Calculated properties

According to r²SCAN+rVV10, C₁₆H₁₄O₂ [P2₁2₁2] has a splitting of the top two valence bands of 0.00 eV.

At the DFT (r2SCAN) level, Zn₃SnS₂F₆ [P3̄m1] shows an elastic stiffness constant C11 of 90.8 GPa, an elastic stiffness constant C12 of 35.4 GPa, an elastic stiffness constant C13 of 29.3 GPa, an elastic stiffness constant C33 of 53.5 GPa, an elastic stiffness constant C44 of 26.1 GPa and an elastic stiffness constant C14 of 0.9 GPa.

According to DFT (r2SCAN), Ta₃NbW [C2/m] has a Re(ε) at 633 nm of -0.12 and an imaginary permittivity ε″ at 633 nm of 15.

At the DFT (r2SCAN) level, La₂Mg₄NiAu [Amm2] shows a shortest La–Ni bond length of 2.71 Å, a shortest Mg–Ni bond length of 2.76 Å, a shortest Mg–Au bond length of 2.81 Å and a shortest La–Au bond length of 2.97 Å.

According to r²SCAN+rVV10, BiGe₅Te₄ [I4/mmm] has a bismuth 6p band centre (filled states only, Fermi level at zero) of -3.01 eV, a number of 5s electrons per tellurium atom in filled states of 1.8, a tellurium 5s band centre (filled states only, Fermi level at zero) of -11.51 eV, a number of 5p electrons per tellurium atom in filled states of 4.1 and a tellurium 5p band centre (filled states only, Fermi level at zero) of -3.21 eV.

At the DFT (r2SCAN) level, GaAsO4 [I-4] shows a bulk modulus B0 of 25 GPa.

At the DFT (r2SCAN) level, La₅Ir₂In [I4/mcm] shows a total magnetic moment per atom of 0.1 Bohr magnetons per atom.

According to DFT (r2SCAN), Ta₇Nb₂ [P3̄m1] has an average imaginary part of the interband relative permittivity (800–2500 nm) of 11.

At the r²SCAN with spin–orbit coupling level, Cs3MgSn2Cl9 [P-3m1] shows a spin-splitting energy ΔE (VB) of 0.00 meV, a valence-band linear Rashba/Dresselhaus spin-splitting coefficient of 0.00 eV Å, a magnitude of the conduction-band spin splitting of 0.00 meV and a spin-splitting coefficient α for conduction electrons of 0.00 eV Å.

At the DFT (r2SCAN) level, VB₃ [Amm2] shows a Bader volume averaged over V sites of 8.1 Å3 and a Bader volume averaged over B sites of 7.3 Å3.

At the DFT (r2SCAN) level, TbNiGe₂ [Cmcm] shows a Bader volume averaged over Tb sites of 17.1 Å3, a Bader volume averaged over Ni sites of 14.2 Å3 and a Bader volume averaged over Ge sites of 19.5 Å3.

At the hybrid DFT (HSE06) level, C₁₆H₁₈N₂O₉ [P1] shows a theoretical smallest direct gap of 3.86 eV and a theoretical band gap with SOC of 3.64 eV.

According to r²SCAN+rVV10, Na2AuBi [Cmcm] has a shear modulus of 14.3 GPa, a Young's modulus E of 36.7 GPa, a Poisson's ratio of 0.28, a ρ of 7.21 g/cc, an incompressibility K of 27.8 GPa and an elastic anisotropy index Aᵁ of 1.7.

At the r²SCAN+U+rVV10 shifted to the HSE06 gap level, NiTc₂O₈ [P3̄m1] shows a long-wavelength refractive index of 2.14, an electronic dielectric constant of 4.58, an index of refraction at 589 nm of 2.24, a Δn (long-wavelength limit) of 0.016, a refractive-index anisotropy at 589 nm of 0.026 and an Abbe value of 16.

According to DFT (r2SCAN), TaPt₆Ga [P4/mmm] has a shear modulus of 92.9 GPa, a Young's modulus E of 248 GPa, a Poisson's ratio of 0.34, a ρ of 19.2 g/cc, an incompressibility K of 253 GPa and an elastic anisotropy index Aᵁ of 0.20.

At the r²SCAN+rVV10 level, Rb₃Sc₂CrTe₆ [C2/m] shows a volume of 33 Å³/atom.